Computed values

Formula & Case & Functional & Force pulling the HCl back (at 38.8 fs) [eV/Å] & Force pulling the HCl back (at 83.8 fs) [eV/Å] & Force pulling the HCl back (at 139.3 fs) [eV/Å] \\
\hline
hydroxylated monoclinic HfO2(001), with 7.6 bridging OH per nm², then modified (added HCl: 7.6 per nm²) & recoil ejection of HCl from the surface, one trajectory at 0 K in a 1.06 nm² cell, HCl (no covalent bonds to the surface, Cl highest) recoiling as a whole along the outward normal with 0.3624 eV & r2SCAN molecular dynamics & 0.20 & 0.17 & 0.11 \\